DFT results

1. an O vacancy with added 2 H near the interface of amorphous Al2O3 on amorphous SiO2, 1.2 Å into the amorphous Al2O3 from interface 1: hybrid DFT (HSE06) (remark: one site in one model; the passivant doesn't stay bonded at the defect; this method missed its lab check) isotropic 27Al hyperfine parameter at the most spin-polarized atom in charge state +3 534.8 MHz